Simulation summary

Within DFT-HSE06, monoclinic (P21/c) Hf0.5Zr0.5O2 with La on 6.25% of the cation sites, Sc on 6.25% of the cation sites and compensating vacancies on 3.12% of the O sites (stress-free, one quasi-random Hf14Zr14La2Sc2O62 cell) (remark: not checked against measurements) is found to have a shortest cell edge in the pseudocubic setting of 5.178 Å, a second-longest pseudocubic lattice parameter of 5.209 Å and a maximum pseudocubic lattice parameter of 5.313 Å.
Within r2SCAN+rVV10//rev-vdW-DF2, the elementary step Ta(CH$_3$O)(NH$_3$)(ad) → Ta(CH$_3$O)(ad) + NH$_3$(ad) on ε-TaN(10$\bar{1}$1) terminated by N atoms (remark: the same calculation in rev-vdW-DF2 missed its lab check) is found to have an activation barrier relative to the adsorbed reactant of 0.69 eV.
Within harmonic transition-state theory on RPBE//rev-vdW-DF2, CH$_2$NH$_2$(ads) → CH$_2$NH(ads) + H(ads) on NiSi(111) with mixed Ni/Si termination is found to have a log10 of the forward rate constant in s⁻¹ at 200 °C of 6.1, a log10 of the forward rate constant in s⁻¹ at 300 °C of 7.3, a log10 of the forward rate constant in s⁻¹ at 400 °C of 8.1 and a log10 of the reverse rate constant in s⁻¹ at 300 °C, per site at unit coverages of 2.2.
Within scalar-relativistic r2SCAN, an isolated Y⁰–Tl⁰ atom pair (unrestricted formalism, lowest electronic state obtained) is found to have a spin-squared expectation value ⟨S²⟩ at 0.8 Å of 0.00, a spin-squared expectation value ⟨S²⟩ at 0.9 Å of 0.00, a spin-squared expectation value ⟨S²⟩ at 1 Å of 0.00, a spin-squared expectation value ⟨S²⟩ at 1.1 Å of 0.00, a spin-squared expectation value ⟨S²⟩ at 1.2 Å of 2.01 and a spin-squared expectation value ⟨S²⟩ at 1.3 Å of 2.01.
the aqueous-phase peracetic acid oxidation of the Si-Ge bond in a Si(OH)$_3$-GeH$_3$ cluster representing SiGe (stepwise oxidation mechanism, 3 additional explicit waters, etchant concentration 1 mol/L) was studied in ωB97M-V/SMD//B3LYP-D4 (remark: this method missed its lab check), where its G$_{rel}$ of the reactant complex (RC) at 25 °C, with the infinitely separated reactants set to zero equals 18.6 kJ mol⁻¹, its ΔG at 25 °C from the separated reactants to the first transition state (Si–O bond formation with hydrogen transfer) equals 81.2 kJ mol⁻¹, its ΔG(INT1, adduct) at 25 °C relative to separated reactants equals 65.1 kJ mol⁻¹, its ΔG of the second intermediate vs. separated reactants (adduct, 25 °C) equals 44.8 kJ mol⁻¹, its Gibbs energy of the third transition state relative to the separated reactants (Ge-O forms, Si-Ge breaks, O-O breaks and H transfer, 25 °C) equals 74.0 kJ/mol and its Gibbs energy ΔG of the post-reactive complex relative to the reactants at infinite separation (25 °C) equals -465.9 kJ mol⁻¹.
Within RPBE//rev-vdW-DF2, MoOBr* on the Si-terminated hexagonal MoSi$_2$(10$\bar{1}$1) surface (remark: the same calculation in rev-vdW-DF2 missed its lab check on binding energies) is found to have a Gibbs adsorption energy within the harmonic approximation at 200 °C and 10 Pa of -2.45 eV, a Gibbs adsorption energy within the harmonic approximation at 300 °C and 10 Pa of -2.14 eV and a Gibbs adsorption energy within the harmonic approximation at 400 °C and 10 Pa of -1.84 eV.
An In atom (bonded to 5 O at 2.05 to 2.35 Å) in amorphous InGaZnO$_4$ with a low mass density of 5.24 g cm⁻³ (no defects, quench #3) was studied in LAK on r2SCAN geometries (remark: such values missed their lab check, which had only other elements; a learned potential made the glass), where its C_Q (e²qQ/h) of ¹¹⁵In equals 111 MHz.
Within PBEsol on r2SCAN+rVV10 geometries, a (001) superlattice of perovskite SrTiO3 and LaAlO3 (1 and 1 cation planes in turn, stress-free, space group P4bm, pseudocubic axes a ≤ b) (remark: not checked against measurements) is found to have an average strontium Born charge along a of 2.54 e, a mean strontium dynamical effective charge along the b axis of 2.54 e, a mean strontium Born dynamical charge along c of 2.98 e, an average lanthanum Born charge along a of 4.34 e, a mean lanthanum dynamical effective charge along the b axis of 4.34 e and a mean lanthanum Born dynamical charge along c of 4.04 e.
The reaction PH3(g) → PH2* + H* (dissociative adsorption; PH2 goes to the Si atom and H to the C atom) at the two atoms of one dimer (bare Si and bare C) on adsorbate-free Si(001)-(2×1) (slab model with a 2.36 nm² lateral cell) was studied in RPBE//r2SCAN+rVV10 (remark: r2SCAN+rVV10 missed its lab check on barriers; the adsorbed state is at another site), where its forward reaction barrier from the adsorbed state equals 0.96 eV.
An In atom (bonded to 6 O; 2.95 Å from the defect) at interstitial H (charge -1; as a hydroxyl; nearest metals Zn at 2.4 Å, In at 2.6 Å, In at 2.6 Å, In at 3.0 Å and In at 3.0 Å) in amorphous InGaZnO_x (In/Ga/Zn molar ratio 4/2/3) was studied in DFT-r2SCAN (remark: not checked against measurements; a learned potential made the glass; it may ionize in a larger cell; metals trap two of the electrons, and in HSE06 such forms are almost never as stable as charge +1; includes a lasting rearrangement of the glass; without the cell's charged background, about 0.2 eV higher per unit of positive charge; with the core hole its sign may differ), where its In 1s BE shift (initial state only) vs. mean In BE of the defect-free film equals -0.10 eV and its ΔE$_B$(In 1s, initial state) with respect to the same site in the defect-free cell equals -0.16 eV.
single Ag atom on suspended single-layer 1T-ZrS$_2$ with one V_S in the top face was studied in r2SCAN+rVV10 (remark: not checked against measurements), where its crossing barrier from the upper face to the lower face, with the landed adatom as initial state equals 2.87 eV and its E$_a$ for penetration of the sheet from below, from the landing site equals 1.45 eV.
A gain peak (mostly the symmetric Si-H stretch of SiH3 bonded to Ge) in the infrared difference spectrum (after less before, reacting groups only, field normal to the surface, 20 cm-1 line width) of the step SiH4(g) → SiH3* + H* (at the two atoms of one dimer (bare Ge and bare Ge)) on otherwise H-passivated Si(001)-(2×1) surface (computational cell 2.4 nm² in area) was studied in r2SCAN+rVV10 (remark: the product may have lower forms), where its wave number (harmonic) equals 2203 1/cm.